DFT results

crystal & space group & system & functional & remark & Ge 2p core-level shift relative to the perfect crystal [eV] \\
\hline
diamond-cubic Ge & Fd-3m & Al on Ge's site next to interstitial Li, at the measured lattice, charge 0, atom: Ge with 3 Ge at 2.44 to 2.48 Å, 1 Al at 2.48 Å and 1 Li at 2.80 Å, 2.5 Å from the defect & PBEsol ΔSCF on r²SCAN geometries & such values missed their lab check; one k-point can split like atoms by about 0.3 eV & -0.25 \\